Simulation summary

When Hf5Se4 (I4/m) is calculated with r²SCAN+SOC, the density of states within about 0.2 eV of the Fermi energy is 0.432 states/eV per atom. We ran LDA on Au3CuInBi (P3m1) (with the lattice vectors of Ni3CuInBi) and found that its density of states within about 0.2 eV of the Fermi energy is 0.254 states/eV per atom. We ran LDA on LaNiO3 (R-3c) (uniaxial [1-100] strain of +1.2%) (remark: doubtful: the average over energy may be far from the value at the Fermi level itself, and can even change the other way) and found that its density of states within about 0.2 eV of the Fermi energy is 0.395 states/eV per atom. We ran N12-SX on Li3Sn (Fm-3m) and found that its density of states within about 0.2 eV of the Fermi energy is 0.251 states/eV per atom and its mean magnitude of the group velocity on the Fermi surface is 10.44 10⁵ m/s.